DFT results

compound; symmetry; functional; result
MgCdZnS3; R3m; GGA-PBEsol; zero-frequency electronic refractive index (directional average) 2.328
SrBe2P2; I4/mmm; HSE03; cell volume per atom 16.7 Å3/atom